initially clean W(110) with 14.2 Cl atoms added per nm², recoil ejection of Cl from the surface, one trajectory with 4.749 eV imparted along the outward normal to the topmost atom, Cl, held to the surface by 1 Cl-W bond, 0.85 nm² surface cell at 0 K by r2SCAN molecular dynamics => kinetic energy of Cl along the surface normal at t = 10.28 fs 4.06 eV, kinetic energy of Cl along the surface normal at t = 22.55 fs 2.81 eV, kinetic energy of Cl along the surface normal at t = 37.29 fs 1.79 eV, kinetic energy of Cl along the surface normal at t = 55.07 fs 1.15 eV, kinetic energy of Cl along the surface normal at t = 75.74 fs 0.83 eV, kinetic energy of Cl along the surface normal at t = 102.5 fs 0.66 eV
initially clean Cu(110) with 11.2 Cl atoms added per nm², recoil ejection of Cl from the surface, outermost Cl atom with 2 Cl-Cu bonds to the surface, 4.817 eV recoil along the outward surface normal, 0.72 nm² cell, 0 K, single trajectory by r2SCAN molecular dynamics => kinetic energy of Cl along the surface normal at t = 103.72 fs 1.03 eV
initially bare cubic TaN(100), then modified (N replaced by 3 Cl: 5.2 per nm²), recoil ejection of Cl from the surface, kick along the outward normal to the Cl atom, which has 4 Cl-Ta bonds to the surface and is outermost, 0.77 nm² cell at 0 K, one trajectory after a recoil of 5.059 eV by r2SCAN molecular dynamics (remark: the fragment may still share charge with the slab where its flight was stopped) => kinetic energy of Cl along the surface normal at t = 10 fs 4.53 eV, kinetic energy of Cl along the surface normal at t = 21.41 fs 3.56 eV, kinetic energy of Cl along the surface normal at t = 34.43 fs 2.66 eV, kinetic energy of Cl along the surface normal at t = 46.85 fs 2.08 eV, kinetic energy of Cl along the surface normal at t = 63.48 fs 1.59 eV, kinetic energy of Cl along the surface normal at t = 80.32 fs 1.32 eV